Calculated properties

ScIn5N6 in P-4m2 / GGA-PBEsol / bulk elastic modulus 138 GPa
MgO2Sr in P3_121, trigonal / GGA-PBEsol / bulk elastic modulus 92 GPa
W in Pm-3n, -1.2% biaxial strain in the (110) plane / GFN1-xTB (tight binding) / lowest optical phonon frequency at Γ (imaginary shown as negative) 35.50 cm⁻¹
Zr2N in P42/mnm / HSE06 / mean atomic volume 16 Å3/atom
AgLiP2 in C2/m, monoclinic / GGA-PBEsol / bulk elastic modulus 40 GPa
GeMg2Se4 in Fd-3m, cubic / GGA-PBEsol (remark: without LO-TO splitting) / highest optical phonon frequency at Γ 307 cm⁻¹
AuIn4Pd in P4/mmm, tetragonal / r²SCAN / lowest optical phonon frequency at Γ (imaginary shown as negative) 68.58 cm⁻¹
LaNb2O6Sr in I-42m, tetragonal / HSE06 / theoretical energy band gap 0.0 eV